DFT results

Ta(110) with Ir in a quarter of its top layer / RPBE (remark: the added element's arrangement is assumed) / vacuum work function: 4.3 eV
(113) NTi surface (space group Fm-3m), N-terminated (111) vicinal, no reconstruction, 2nd-lowest-energy step termination at mid-range μ in PBEsol, lowest CN = 3 (Ti), N step excess of −1.3 atoms per period over bulk and terrace contributions / LDA on rescaled PBEsol geometries (remark: not checked against measurements) / vacuum work function: 3.6 eV; vs expt.: NTi (Fm-3m): work function 3.75 eV